DFT (r2SCAN) run on Tc₃MoSc₂ (P6₃/mmc, #194) finished: energy of formation = -0.26 eV/atom
DFT (r2SCAN) run on GaAgTeS (Pna2₁, #33) finished: energy of formation = -0.45 eV/atom
r2SCAN+rVV10 run on ZrNb₂WO₂₀As₄ (Pm, #6) finished: energy of formation = -2.12 eV/atom
DFT (PBEsol) run on Th₄C₃As (R3̄m, #166) finished: energy of formation = -0.55 eV/atom
r2SCAN+U run on Cr₁₉NdO₄₈ (R3, #146) finished: energy of formation = -1.88 eV/atom
DFT (r2SCAN) run on Sc₇YO₇ (F4̄3m, #216) finished: energy of formation = -2.90 eV/atom
DFT (r2SCAN) run on TiMgDy₂O₆ (Pm, #6) finished: energy of formation = -3.53 eV/atom
hybrid DFT (HSE06) run on gallium oxychloride (Pbca, #61) finished: energy of formation = -1.67 eV/atom
DFT (r2SCAN) run on ordered Ba₀.₇₅Sr₀.₂₅Si₂ (P3̄m1, #164) finished: energy of formation = -0.42 eV/atom
DFT (r2SCAN) run on Sc₄Ca₃O₈ (Cmcm, #63) finished: energy of formation = -3.37 eV/atom
DFT (r2SCAN) run on platinum(II) iodide (Pmna, #53) finished: energy of formation = -0.16 eV/atom; vs measured: PtI2 (phase not stated): formation enthalpy = -17 kJ/mol, or -0.0587 eV/atom (298.15 K)
r2SCAN+U run on NpHgO₄ (Immm, #71) finished: energy of formation = -2.01 eV/atom
DFT (r2SCAN) run on SnIr₂Sb₄Te (Pnnm, #58) finished: energy of formation = -0.42 eV/atom
r2SCAN+rVV10 run on HgLiPS₄ (I4̄, #82) finished: energy of formation = -0.57 eV/atom
DFT (r2SCAN) run on Sr₃GeN₂ (P4/mbm, #127) finished: energy of formation = -0.72 eV/atom
DFT (r2SCAN) run on Mg3Mo5Rh4 (P4/mmm) finished: energy of formation = -0.24 eV/atom
DFT (r2SCAN) run on Rb2KAg9Au6 (Pnma) finished: energy of formation = -0.10 eV/atom
r2SCAN+rVV10 run on Ag3Sn (I4/mmm) finished: energy of formation = 0.02 eV/atom; vs measured: Ag3Sn (Pmmn): formation enthalpy = -16.8 kJ/mol (298 K)
DFT (r2SCAN) run on Al₆Mg₅O₁₄ (P1̄, #2) finished: energy of formation = -3.14 eV/atom
DFT (r2SCAN) run on Pt₂CaSi₂ (I4/mmm, #139) finished: energy of formation = -0.96 eV/atom
r2SCAN+U run on Na2PbNiO4 (C2/c) finished: energy of formation = -1.46 eV/atom
vdW-DF-cx run on LaCa₂N₂ (P3̄m1, #164) finished: energy of formation = -1.10 eV/atom
r2SCAN+U run on brannerite-type manganese metavanadate (C2/m, #12) finished: energy of formation = -2.33 eV/atom; vs measured: formation enthalpy = -477.9 kcal/mol (298 K, calorimetry)
r2SCAN+rVV10 run on Mg₂Sb₃B₄F₂₅ (P3, #143) finished: energy of formation = -3.02 eV/atom